DFT results

crystal; symmetry; case; theory; remark; result
NF₃ adsorbed at the bare (0001) face of β-Si₃N₄; -; molecular adsorption, coverage 0.67 nm⁻²; r²SCAN+rVV10; "not checked against measurements; the surface is metastable, as it has a lower form; at best metastable, as a reacted form is lower in r2SCAN+rVV10"; adsorption energy (negative if bound) -0.66 eV
4H-SiC; -; pair made of a Ge dopant on a Si site and a H interstitial, Si_k site, net magnetic moment 1 μB when the charge is 0 and 0 μB when it is -1; DD-r²SCAN; "one charge is never the lowest (negative U); the pair isn't bound at some charges; from an extrapolated curve; such barriers missed their lab check, and real ones can be far lower"; classical barrier to hole trapping by the defect in charge state -1, from configuration-coordinate curves 0.28 eV
amorphous In-Zn oxide (In:Zn = 1:1); -; "O atom (bonded to 2 In and 2 Zn; 3.52 Å from the defect) at interstitial H (charge +1; as a hydroxyl; nearest metals Zn at 2.3 Å, Zn at 2.3 Å, Zn at 2.6 Å, In at 2.6 Å and In at 2.8 Å)"; HSE06 on r²SCAN geometries; "such values missed their lab check; a learned potential made the glass; the sign means little, as η is near 1"; ¹⁷O QCC (C_Q) -1.94 MHz
H_i in a-In-Ga-Sn-O (In:Ga:Sn = 1:1:1); -; -; r2SCAN meta-GGA; "a learned potential made the glass; not checked against measurements; in r2SCAN it would probably ionise first at some sites"; σ of the lowest single-hop E_m over sites (H transfer from metal to metal, charge -1) 0.25 eV
Al_2/F-TiN(111) (full F layer on the next N sites); -; most stable structure located, not reacted with the substrate; GGA-PBEsol; "the same calculation in r2SCAN+rVV10 missed its lab check; rests on an intact structure that is metastable against reacting with the surface; an idealized termination"; "energy per atom relative to the bulk metal 2.60 eV; binding energy per atom relative to free atoms (positive = bound) 1.21 eV"
conversion of adsorbed Ru(cymene)(chd) into adsorbed Ru(cyclo[C(CH(CH₂)(CH₃))CHCHC(CH₃)CHCH])(chd) and adsorbed H on Ru(10-15) precovered with 5.9 NH per square nanometre; -; 1.69 nm² cell, chd: 1,3-cyclohexadiene, cymene: p-cymene; harmonic transition-state theory on RPBE//rev-vdW-DF2; "the layer rearranges into a higher form than its reference, and a lower one may exist; the search may have missed a lower arrangement of the layer; a lower path, on which other bonds change too, may exist; may be too fast, as any rise to the separated fragments isn't counted"; decadic logarithm of the reactive sticking coefficient at 300 °C in the absence of blocking by the layer -32.4
the reaction Ru(acac)(CO)* → Ru(acac)* + CO* on Al/Ru-terminated RuAl(110); -; acac: acetylacetonate; RPBE//rev-vdW-DF2; -; activation energy (E_a) relative to the adsorbed reactant state 0.40 eV
InGaZnO₄ (R3m) doped with tantalum to 4.9×10²⁰ atoms/cm³ (4% of the gallium sites); -; crystalline, Ga and Zn in distinct layers, ordered neutral dopants, lattice constants fixed at pristine r2SCAN values, SOC neglected; r2SCAN meta-GGA; not checked against measurements; "doping-induced valence band edge shift (aligned at the host cores) -0.009 eV; fraction of spectral weight preserved at the valence band edge 91 %; projection of the VBM state onto Ta 0.0 %; doping-induced conduction band edge shift (aligned at the host cores) -0.018 eV; band-unfolding weight of the CBM state 99 %; projection of the CBM state onto Ta 0.5 %"
pristine bixbyite-type In₂O₃(111); -; "surface In atom (bonded to 5 O, and to O of the adsorbate; 1.0 Å below the adsorbate-free surface's top heavy atom; one of 3 alike) beside reacted H2O2 (split into HO2 (on In) and H (on O)), areal coverage of 0.56 per square nanometer"; r²SCAN+rVV10; other products may be lower; "shortest In-O bond distance 2.13 Å; d_max(In–O) 2.26 Å; bond length between surface In and adsorbate O 2.40 Å"
monoclinic HfO₂; -; pair made of a Ti dopant on a Hf site and a native O interstitial, charge +1, spin 1/2, about C1 symmetry, nucleus: Ti with 7 O at 1.88 to 2.28 Å, part of the defect, 2.96 Å from the atom with the most spin; DD-PBE0 on HSE06 geometries; transition-metal guests' couplings missed their lab check; "A_iso(⁴⁷Ti) 0.54 MHz; axial component of the ⁴⁷Ti hyperfine tensor, (A∥ − a_iso)/2 0.09 MHz"
reaction Ti(CH3)Cp2* → Ti(CH3)(Cp)* + (Cp)* on Si-terminated TiSi(210) (axes b < c < a); -; -; harmonic transition-state theory on r²SCAN+rVV10//rev-vdW-DF2; "the same calculation in rev-vdW-DF2 missed its lab check on barriers; the barrier may be too low, as DFT didn't follow the whole path"; "lg(k_fwd/s⁻¹) at 200 °C 10.1; lg(k_fwd/s⁻¹) at 300 °C 10.6; lg(k_fwd/s⁻¹) at 400 °C 11.0; log10 of the site-normalized backward rate constant in s⁻¹ at unit coverages, 300 °C 3.2"
SrZrO₃ (perovskite, 8 f.u.) with Y-for-Zr substitution (×2) and O vacancy (×1); -; most stable of the arrangements considered, mechanically free, symmetry Pm, pseudocubic a, b, c from shortest to longest; DFT-LDA; "not checked against measurements; the cell is polar, so this may be a frozen ferroelectric's response; includes local shifts around the defects"; polarization P from ionic displacements and formal charges 3.5 μC/cm2
alpha-quartz SiO2; P3221; S on O's site next to Zr on Si's site, charge -1, spin 1/2, about C1 symmetry, nucleus: O with 2 Si at 1.60 to 1.63 Å, 3.64 Å from the atom with the most spin; HSE06 hybrid DFT; -; "isotropic ¹⁷O hyperfine constant A_iso -28.9 MHz; A_dip(¹⁷O) (A∥ = A_iso + 2A_dip) -1.38 MHz; C_Q(¹⁷O) -5.20 MHz; EFG asymmetry (V_xx − V_yy)/V_zz 0.21; Voronoi spin population of the atom 0.039 electrons; site-projected net spin of s character (PAW sphere) 0.003 electrons"
protonolysis reaction IrF₆(g) + PH₃(g) → Ir(PH₂)F₅(g) + HF(g); -; -; PBE0-D3(BJ)//ωB97X-D3(BJ); "the same calculation in ωB97M-V missed its lab check on activation energies; strong spin-orbit coupling is left out"; relative enthalpy of the transition state at 298 K, quartet path, step 2/2, versus separated reactants 33.1 kJ/mol
low-density amorphous InGaZnO₄ (4.75 g/cm³); -; "O atom (bonded to 1 In and 3 Zn; 3.51 Å from the defect) at an O vacancy holding one H (charge -1; as H on metal; the missing O was bonded to 3 In; nearest metals In at 1.7 Å, In at 1.7 Å, In at 2.2 Å, Zn at 3.1 Å and Zn at 3.3 Å)"; HSE06 on r²SCAN geometries; "such values missed their lab check; a learned potential made the glass; it may ionize in a larger cell; metals trap two of the electrons, and in HSE06 such forms are almost never as stable as charge +1"; ¹⁷O QCC (C_Q) -1.72 MHz
an O vacancy with added N near the interface of amorphous HfO2 on amorphous Al2O3; -; 0.1 Å into the amorphous Al2O3 from interface 1; HSE06 hybrid DFT; "one site in one model; a metastable level; includes a wider rearrangement of the stack; this method missed its lab check"; "(+3/+2) charge transition level above the a-HfO₂ VBM 1.31 eV; (0/-1) charge transition level above the a-HfO₂ VBM 2.13 eV"